DD-r2SCAN predicts that hydrogen at an interstitial site paired with an arsenic dopant on a silicon site in alpha-quartz SiO2 (P3_221, no. 154) (M_tot = 1 μ_B at q = -1, M_tot = 0 μ_B at q = -2, metastable state at q = -1) (remark: one charge is never the lowest (negative U); the pair isn't bound at some charges; one vibration describes it poorly; such values missed their lab check) has an electron–phonon coupling strength (Huang–Rhys factor) in charge state -1, from the geometry of charge state -2 of 60, an effective mode energy in charge state -1, one-dimensional -1/-2 configuration coordinate of 32 meV, an electron–phonon coupling strength (Huang–Rhys factor) in charge state -2, from the geometry of charge state -1 of 87, an effective mode energy in charge state -2, one-dimensional -1/-2 configuration coordinate of 22 meV and a full width at half maximum of the emission band at 0 K for hole capture at charge -2 of 0.63 eV.